compound; symmetry; functional; electronic permittivity by r2SCAN
Ca1 F6 Ti1; R-3, No. 148; DFT (r2SCAN); 2.11